Formula  Space group  Theory  Remark  Magnetic moment [μB per atom]
CaSrNaSiO4F  P21/c  r2SCAN meta-GGA  -  0.00
Cu15B16HSe31S  P1  r²SCANh  -  0.00
Nb2CS2  Cmmm  r2SCAN meta-GGA  -  0.00
Cr5C4  I4/m  r2SCAN meta-GGA  -  0.36
TiPtMg2Cs2Sb2O12  P312  r2SCAN meta-GGA  -  0.00
K2ZnZrSe4  C2/m  r²SCAN+rVV10  -  0.00
Pa3Y3Ge2Si9  Pmma  r2SCAN meta-GGA  -  0.00
IrCu2O3  C2/m  r2SCAN meta-GGA  -  0.17
ordered Hf0.25Zr0.75C  P-6m2  r2SCAN meta-GGA  -  0.00
Ga3Ir2La  Cmcm  r2SCAN meta-GGA  -  0.00
AuBi5Ba6Cl30  P-1  HSEsol  -  0.00
IrLaRb3O6  C2  r2SCAN meta-GGA  -  0.00
pyrite-type SiO2  Pa-3  PBE0  -  0.00
CaLa2Co2Si3O12  I41/acd  r²SCAN+U  the magnetic order is undecided  0.00
Ba2XeO6  P-3m1  r²SCAN+rVV10  -  0.00
Ac2BaGeSe2  Pmmn  r²SCAN+rVV10  -  0.00
Sn3Ti2HfB2O9N2  P3  r2SCAN meta-GGA  -  0.00
Sc9K2CsTe12  C2/m  r²SCAN+rVV10  -  0.00
TiIBr  R3m  HSE06+D3  the magnetic order is undecided  0.00
chalcopyrite AlAgTe2  -  r²SCAN+rVV10  -  0.00
Tl2S  R3m  vdW-DF-cx  -  0.00
Sm3Hf(HO2)(SeO4)4(OH)4·3H2O  P1  r²SCAN+rVV10  4f moments left out  0.00
ReNbBaO7  R-3  r2SCAN meta-GGA  -  0.00
Sr4BaNaGeSe5  Amm2  r2SCAN meta-GGA  -  0.00